## Si2N2O in Cmc21, Mn on Si's site, charge -2, spin 5/2, about C1 symmetry
PBEsol on HSE06 geometries results
net spin on all the Mn atoms: 4.35 electrons
net spin on all the N atoms: 0.36 electrons
net spin on all the O atoms: 0.15 electrons
net spin on all the Si atoms: 0.14 electrons